1. Gd2CoAl4Ge2 (space group I4/mmm), (001) surface, 9.7 Å film: vdW-DF2 (remark: doubtful) spin polarization near the Fermi level -22.53 %
2. cubic Sc2Co6B (space group Fm-3m, #225), neutral cobalt-site vacancy, 36-atom host supercell: PBEsol (remark: doubtful) spin polarization near the Fermi level -10.22 %, total spin magnetic moment of the cell 4.571 μB
3. tetragonal VPd3Au12 (space group P4/mmm, #123), neutral vanadium-on-gold antisite (site 2 of 5), 32-atom host supercell: r2SCAN+D3(BJ) spin polarization near the Fermi level 26.27 %, total spin magnetic moment of the cell 8.92 μB, largest atomic spin magnetic moment 2.608 μB
4. MnCo4Ga3 (space group R-3m), Ge substituting for Ga (14-fold site), 1 in 12: PBEsol (remark: doubtful: the average over energy may be far from the value at the Fermi level itself, and can even change the other way) spin polarization near the Fermi level 33.30 %